First-principles data

Ni3InSnS2 in R-3m; r2SCAN (remark: the magnetic order is undecided); magnetic moment 0.04 μB per atom
GaLiO8Rh4 in F-43m; r2SCAN; magnetic moment 0.00 μB per atom
BiPdSb in P2_13; r2SCAN; magnetic moment 0.00 μB per atom
CaZn5 in P6/mmm; r2SCAN; magnetic moment 0.00 μB per atom
Hg3Tl in Pm-3m; PBEsol; magnetic moment 0.00 μB per atom
As3AuSr3Th in Pm-3m; r2SCAN; magnetic moment 0.00 μB per atom
As2CaGa2O7 in R32; HSE06; magnetic moment 0.00 μB per atom
B3MoSc in Cmcm; r2SCAN; magnetic moment 0.00 μB per atom
CaVO3Cl in Pnma; r2SCAN; magnetic moment 0.00 μB per atom
ZrTiNi2H6 in Amm2; r²SCAN+rVV10; magnetic moment 0.00 μB per atom
Ni2ZrN2 in P-3m1; r2SCAN; magnetic moment 0.00 μB per atom
BrCa2F2 in P4/nmm; optB86b-vdW; magnetic moment 0.00 μB per atom